Computed values

With DFT-r2SCAN, we obtain for Ba2FeTiO6 (R-3m) (element: Fe) a range of ⁵⁷Fe Mössbauer isomer shifts across sites of 0.82 mm/s and a ⁵⁷Fe Mössbauer quadrupole splitting ΔEQ of 0.14 mm/s.
With DFT-r2SCAN, we obtain for CuFeCl6 (P2/m) (element: Fe) a range of ⁵⁷Fe Mössbauer isomer shifts across sites of 0.00 mm/s and a ⁵⁷Fe Mössbauer quadrupole splitting ΔEQ of 0.04 mm/s.
With DFT-r2SCAN, we obtain for Fe3O3(OH)2 (P21/m) (element: Fe) a range of ⁵⁷Fe Mössbauer isomer shifts across sites of 0.36 mm/s and a ⁵⁷Fe Mössbauer quadrupole splitting ΔEQ of 1.42 mm/s.